Q: What does mBEEF give for Ta4PdIr11 [P4/mmm, No. 123] (middle impurity pair)?
A: The D(E) averaged from about 0.4 eV below to about 0.4 eV above E_F is 0.383 states/eV per atom.

Q: What does PET-MAD-S 1.6 (machine-learned potential) give for Y5PdAl4 [P4/mmm, No. 123]?
A: The average volume per atom is 23.0 Å³ per atom.

Task: estimate the r2SCAN meta-GGA result for a (100)-oriented Mg2SnSiP4 surface [I-4, No. 82] (5.8 Å thick).
Answer: surface energy per unit area 0.85 J m⁻²

Task: estimate the MACE-MPA-0 (machine-learned potential) result for Sb4SiSe2S6 [R3m, No. 160].
Answer: enthalpy of formation -0.29 eV atom⁻¹